Computed values

Task: estimate the DD-PBE0 on HSE06 geometries result for a vacancy of Si next to interstitial F in 4H-SiC [P63mc] (4H polytype, charge -1, spin 1, on the hexagonal site of Si, about Cs symmetry, nucleus: Si with 4 C at 1.81 to 1.91 Å, 1.81 Å from the atom with the most spin, mean of 2 alike) (remark: the isotropic part lacks core polarization).
Answer: Fermi-contact hyperfine coupling a for silicon-29 11.4 MHz and ²⁹Si anisotropic HFCC A_aniso (A∥ = A_iso + 2A_aniso) -0.27 MHz

Task: estimate the r²SCAN on HSE06 geometries result for Cu on Si's site in diamond cubic Si [Fd-3m] (charge 0, spin 1/2, about Cs symmetry, nucleus: Si with 4 Si at 2.34 to 2.36 Å, 2.34 Å from the atom with the most spin, mean of 2 alike) (remark: not the lowest state that a search found; not HSE06's ground state; may be spin-contaminated; sensitive to the k-mesh; the isotropic part lacks core polarization).
Answer: Fermi-contact hyperfine coupling a for silicon-29 -12.0 MHz and ²⁹Si anisotropic HFCC A_aniso (A∥ = A_iso + 2A_aniso) -4.13 MHz

Q: What does DD-PBE0 on HSE06 geometries give for a phosphorus atom occupying a silicon lattice site next to interstitial oxygen in quartz (SiO2) [P3_221, No. 154] (charge 0, spin 1/2, about C2 symmetry, nucleus: Si with 4 O at 1.61 to 1.62 Å, 3.2 Å from the atom with the most spin, mean of 2 alike) (remark: the isotropic part lacks core polarization)?
A: The Fermi-contact hyperfine coupling a for silicon-29 is 4.73 MHz and the ²⁹Si anisotropic HFCC A_aniso (A∥ = A_iso + 2A_aniso) is -0.42 MHz.

Q: What does PBEsol on HSE06 geometries give for As on N's site in β-Si3N4 [P63/m] (charge +1, spin 1/2, on the N site with 3 Si at a mean 1.73 Å, about C3h symmetry, nucleus: Si with 4 N at 1.73 to 1.77 Å, 3.38 Å from the atom with the most spin, mean of 6 alike) (remark: this charge is never the stable one; the isotropic part lacks core polarization)?
A: The Fermi-contact hyperfine coupling a for silicon-29 is 2.52 MHz and the ²⁹Si anisotropic HFCC A_aniso (A∥ = A_iso + 2A_aniso) is -0.49 MHz.